Computed values

r²SCAN gives Ni substituting for Cu in orthorhombic CuHf₄Ir₃ (Pmm2) (site fraction 1/4) a substitutional energy of -0.54 eV.
r²SCAN gives a film with its surfaces parallel to the (001) planes of HfIn₂O₅ (film thickness ~11 Å, plane indexed on the ordered lattice, V replacing the outermost In atoms) an E_vac − E_VBM of 4.44 eV.
mBEEF predicts that a (010) slab of orthorhombic Ga₃NP₂ (Imm2) (thickness t = 16.4 Å) has an E_vac − E_VBM of 5.76 eV.
SOGGA11-X gives Mo substituting for P in chalcopyrite-type CuN₂P (25% Mo doping) a calculated largest spacing between adjacent energy levels near the Fermi level of 2.957 eV, a calculated energy gap between occupied and unoccupied states of 2.957 eV and a total spin moment ms of the cell of 1 μB.
HSE06@PBE predicts that monoclinic Ge₂N₄Si (P2₁/m) has a calculated minimum direct band gap of 4.513 eV.
r2SCAN-L predicts that a (100) slab of monoclinic Ag₂F₈Rh (C2/m) (thickness t = 9.6 Å) has a net spin moment of 0.20 μ_B/atom.
HSE gives a neutral vacancy on the Sc sublattice in tetragonal AlGa₂N₄Sc (P4̄m2) (32-atom supercell, elemental reference states) (remark: doubtful: it includes the strain energy of another functional's geometry) an E_f of 9.90 eV.
HSE gives the (100) surface of ScAgAs2 (P4/nmm) (9.6 Å film) (remark: doubtful: it includes the strain energy of another functional's geometry) a surface energy per unit area of 1.07 J m-2.
PET-OMat-S (machine-learned potential) predicts that a neutral vacancy on the Ni sublattice (next to 4 Co, 4 Mn and 4 Ni) in tetragonal Co₃Mn₂Ni₃ (P4mm) (32-atom supercell, elemental reference states) has an E_f of 1.90 eV.
GGA-PBEsol gives a (101) slab of tetragonal Co₃TaTi₂ (P4/mmm) (thickness t = 8.2 Å) a surface energy per unit area of 2.65 J m-2.
HSE predicts that trigonal AlBGaP₃ (P3m1) has a cell parameter a of 3.644 angstrom and a unit-cell edge length c of 9.101 angstrom.
r²SCAN gives In substituting for vanadium in α-O₄Sr₂V (I4/mmm) (site fraction 1/5) (remark: doubtful: the average over energy may be far from the value at the Fermi level itself, and can even change the other way) a N(E) within ~0.4 eV of EF of 0.185 states/eV per atom.
GGA-PBEsol predicts that a neutral vacancy on the Sc sublattice (8-fold site) in rhombohedral GaRh₄Sc₃ (R3̄m) (32 atoms/cell) has a N(E) within ~0.4 eV of EF of 0.327 states/eV per atom.
GGA-PBEsol gives hexagonal AsNiPZr₂ (P6₃/mmc) a wavenumber of the lowest-lying optical phonon at the Brillouin zone centre (negative if imaginary) of 92.30 cm^-1.
GGA-PBEsol gives a (010) slab of orthorhombic I₅InTl₄ (Immm) (thickness t = 6.9 Å) an electron affinity χ of 2.64 eV.
HSE predicts that Sc substituting for Hf in trigonal C₆HfTa₅ (P3̄m1) (site fraction 1/4) has a N(E) within ~0.4 eV of EF of 0.251 states/eV per atom.
TM gives monoclinic C₂N₃Ti₃Zr₂ (C2/m) a calculated Eg of 0.00 eV.
r2SCAN+D3(BJ) predicts that the (11-20) surface of CaYPd4Al2 (P-6m2) (8.6 Å film) has a surface energy per unit area of 1.57 J m-2.
MACE-MPA-0 (machine-learned potential) predicts that Nb4BC (Fdd2) has a bulk elastic modulus of 226 GPa.
GGA-PBEsol predicts that a (112̄0) slab of corundum-type vanadium sesquioxide (thickness t = 9.5 Å) has a net spin moment of 0.42 μ_B/atom.
GGA-PBEsol predicts that a (112̄0) slab of rhombohedral CoIrNi₂Sc₄ (R3̄m) (thickness t = 8.9 Å) has a N(E) within ~0.2 eV of EF of 0.638 states/eV per atom.
vdW-DF-cx gives Hf3Co7Ni2 (C2/m) a N(E) within ~0.4 eV of EF of 1.227 states/eV per atom, an electron spin polarization in an energy window around EF of -27.40 % and a largest local magnetic moment (spin contribution) of 0.902 μB.
MS0 predicts that Au substituting for Ge in scheelite-type hafnium germanate (site fraction 1/4) (remark: doubtful: it includes the strain energy of another functional's geometry) has a substitutional energy of 7.17 eV.
r²SCAN gives a (001) slab of monoclinic lead sesquioxide (Pb₂O₃) (P2₁/c) (thickness t = 14.4 Å) a mean NN distance of 2.149 angstrom, a z_max − z_min of the slab's atomic positions of 13.48 angstrom and a minimum distance between any two atoms of 2.013 angstrom.